Calculated properties

Compound; Symmetry; System; Theory; Remark; S-wave velocity of the polycrystalline material [km s⁻¹]; Elastic Debye temperature θ_D [K]
tetragonal FePt3Cd2; P4/mmm; -; DFT (PBEsol); -; 2.032; 272.2
orthorhombic MgCd5S6; C222; -; DFT (PBEsol); -; 1.991; 230.3
MnMoRh2; P4/mmm; -; DFT (PBEsol); not the ground state; 3.289; 455.6
Ca2Cr2O5; P4/mmm; -; DFT (PBEsol); not the ground state; 3.593; 532.3
tetragonal Gd2Au2In; P4/mbm; -; DFT (r2SCAN); -; 1.786; 206.2
orthorhombic Fe3PtPdNi7; Fmmm; ordered Fmmm structure with 100% unlike-atom pairs; PET-OMat-S (machine-learned potential); -; 2.966; 429.7
Sr2HgGe; Pm-3m; -; PET-OMAD-S (machine-learned potential); -; 1.810; 195.4
tetragonal Mn2PtPdNi2; P4/mmm; -; DFT (PBEsol); -; 2.395; 341.2